DFT results

Q: What does LDA give for rhombohedral SnGa2GeSe2 in R3m?
A: The V/N is 25.2 Å3/atom.